Calculated properties

Crystal; Space group; Case; Method; Result
La2Au3AgSi4; P-4m2; neutral O interstitial, 30-atom cell; r2SCAN-L; near-Fermi-level density of states (DOS, window half-width ≈ 0.4 eV) 0.331 states/eV per atom
HgMgS2; #8; Au_Mg (site 2 of 2), 1 of 8 replaced; r2SCAN+D3(BJ)-ATM; "total spin magnetic moment of the cell 1 μB; highest spin moment of any atom 0.263 μB"
GeHgSb2; #122; (110) surface, 9.0-Å-thick slab; DFT-LDA; E_vac − E_F 4.56 eV
Cu2CdGeSSe3; P1; -; r2SCAN meta-GGA; "cell length a 5.702 Å; b 5.702 Å; c 6.760 Å"